First-principles data

- ordered Ti5Ge1.5Si1.5 in P-62m, no. 189: DFT (r2SCAN) elastic constant (C11) 287 GPa, elastic constant (C12) 116 GPa, elastic constant (C13) 53.1 GPa, elastic constant (C33) 279 GPa, elastic constant (C44) 93.9 GPa
- C12H10BrCuN6 in P-1, no. 2: r²SCAN+rVV10 elastic constant (C24) 16.0 GPa, elastic constant (C25) -0.8 GPa, elastic constant (C26) -2.3 GPa, elastic constant (C34) 24.2 GPa, elastic constant (C35) -5.7 GPa, elastic constant (C36) -3.2 GPa